DFT results

r²SCAN gives ScZrAl (P63/mmc) a theoretical density of 4.30 g/cm³, an energy above the convex hull of competing phases of 38 meV atom⁻¹, a cohesive energy of the solid of 4.80 eV per atom and a N(EF) of 0.56 per eV per atom.
r2SCAN+rVV10 gives BaCaNH (#166) a theoretical density of 4.24 g/cm³ and a cohesive energy of the solid of 3.72 eV per atom.
r²SCAN predicts that NaNbSe2 (#194) has a theoretical density of 5.57 g/cm³ and a cohesive energy of the solid of 4.34 eV per atom.
r²SCAN predicts that Y2ZrH8 (#166) has a theoretical density of 4.42 g/cm³, an energy above the convex hull of competing phases of 29 meV atom⁻¹, a cohesive energy of the solid of 3.63 eV per atom and a N(EF) of 0.10 per eV per atom.
r²SCAN gives ScPt (#63) a theoretical density of 11.00 g/cm³, a cohesive energy of the solid of 6.17 eV per atom and a N(EF) of 0.529 per eV per atom.
r2SCAN+D3 gives SbF3 (antimony trifluoride) (#40) a theoretical density of 4.67 g/cm³ and an energy above the convex hull of competing phases of -80 meV atom⁻¹. As measured, SbF3 (Ama2) has a density of 4.38 g/cm³ (orthorhombic, 298 K).
r²SCAN predicts that NaCuTe (#62) has a theoretical density of 5.43 g/cm³, an energy above the convex hull of competing phases of 46 meV atom⁻¹ and a cohesive energy of the solid of 2.98 eV per atom.
r2SCAN+U gives Li2NiCrO4 (#10) a theoretical density of 4.55 g/cm³, an energy above the convex hull of competing phases of 30 meV atom⁻¹ and a N(EF) of 0.31 per eV per atom.